{"compound": "Sn4SSeTe2", "system": "nanosheet", "method": "rev-vdW-DF2", "directionally averaged hole effective mass (harmonic mean) [m_0]": 0.330}
{"compound": "LuYAl2O6", "space_group": "P4/mmm", "system": "at p = 3 GPa", "method": "LAK", "directionally averaged hole effective mass (harmonic mean) [m_0]": 0.766}
{"compound": "Al2TeSe", "space_group": "R3m", "method": "rSCAN", "directionally averaged hole effective mass (harmonic mean) [m_0]": 0.434}
{"compound": "SnGeTi2O8", "space_group": "P3", "method": "r²SCAN", "remark": "doubtful", "directionally averaged hole effective mass (harmonic mean) [m_0]": 3.402}
{"compound": "PbTiO3", "space_group": "Pm-3m", "system": "on the lattice of PbZrO3", "method": "GGA-PBE", "remark": "doubtful", "directionally averaged hole effective mass (harmonic mean) [m_0]": 1.791}
{"compound": "Cd4SbB3O10", "space_group": "Cm", "system": "-1% (010) biaxial strain", "method": "GGA-PBE", "directionally averaged hole effective mass (harmonic mean) [m_0]": 2.490, "E(ε) − E(0) [meV atom⁻¹]": 1.401, "mean biaxial stress (tension positive) [GPa]": -1.570}
{"compound": "H12CuGeN2O6", "space_group": "P-1", "method": "r²SCAN", "directionally averaged hole effective mass (harmonic mean) [m_0]": 2.124, "maximum local spin moment [Bohr magnetons]": 0.658}
{"compound": "Ge2Si3", "space_group": "C2/m", "system": "-1% (001) biaxial strain", "method": "GFN1-xTB (tight binding)", "remark": "doubtful: the gap is so narrow that the bands may be inverted", "directionally averaged hole effective mass (harmonic mean) [m_0]": 0.204}
{"compound": "ScGaN2", "space_group": "P3m1", "system": "+4.5% (11-20) biaxial strain", "method": "LDA", "remark": "doubtful", "directionally averaged hole effective mass (harmonic mean) [m_0]": 0.878}
{"compound": "Ga2PAs", "space_group": "P-4m2", "system": "-0.5% biaxial strain in the (100) plane", "method": "GGA-PBEsol", "directionally averaged hole effective mass (harmonic mean) [m_0]": 0.149, "E(ε) − E(0) [meV atom⁻¹]": 0.559, "mean biaxial stress (tension positive) [GPa]": -0.850}
{"compound": "AuBr", "system": "sheet", "method": "PW91", "directionally averaged hole effective mass (harmonic mean) [m_0]": 0.521, "in-plane ⟨Y2D⟩ [N/m]": 7.94}
{"compound": "Cd4HgS5", "space_group": "R3m", "method": "GGA-PBEsol", "directionally averaged hole effective mass (harmonic mean) [m_0]": 0.203}
{"compound": "CuSbS2", "space_group": "C2/c", "method": "r²SCAN", "remark": "doubtful", "directionally averaged hole effective mass (harmonic mean) [m_0]": 0.977}
{"compound": "chalcopyrite MgSiN2", "space_group": "I-42d", "method": "SCAN", "remark": "doubtful: the differences between the cells may be largely numerical noise or rounding", "directionally averaged hole effective mass (harmonic mean) [m_0]": 1.465}
{"compound": "ZrHfO4", "space_group": "P4/mmm", "method": "r²SCAN", "directionally averaged hole effective mass (harmonic mean) [m_0]": 0.706}
{"compound": "Na3Li3As2", "space_group": "P3m1", "method": "revPBE", "directionally averaged hole effective mass (harmonic mean) [m_0]": 0.321}
{"compound": "GeSi2N4", "space_group": "Cc", "system": "-3% uniaxial strain along [001], other dimensions held", "method": "GGA-PBEsol", "remark": "doubtful", "directionally averaged hole effective mass (harmonic mean) [m_0]": 1.186}
{"compound": "LaScB2O6", "space_group": "R-3", "system": "uniaxial ε_[11-20] = +1.5%, ε⊥ = 0", "method": "GGA-PBEsol", "remark": "doubtful", "directionally averaged hole effective mass (harmonic mean) [m_0]": 1.819}
{"compound": "Zn6SSe3Te2", "space_group": "P3m1", "method": "PW91", "directionally averaged hole effective mass (harmonic mean) [m_0]": 0.209}
{"compound": "tetragonal LiH2N", "system": "shear strain of +1.5% between the [001] and [110] directions", "method": "LDA", "remark": "doubtful", "directionally averaged hole effective mass (harmonic mean) [m_0]": 4.243}
{"compound": "Al7InN8", "space_group": "Cmmm", "method": "GGA-PBE", "remark": "doubtful", "directionally averaged hole effective mass (harmonic mean) [m_0]": 0.612}
{"compound": "CoSbS", "space_group": "P213", "system": "-2.4% biaxial strain in the (001) plane", "method": "PW91", "remark": "doubtful", "directionally averaged hole effective mass (harmonic mean) [m_0]": 0.515}
{"compound": "ScAgF4", "space_group": "R-3m", "method": "optB88-vdW", "remark": "doubtful", "directionally averaged hole effective mass (harmonic mean) [m_0]": 4.913}
{"compound": "Al4HfTiO10", "space_group": "Amm2", "method": "LAK", "directionally averaged hole effective mass (harmonic mean) [m_0]": 1.081}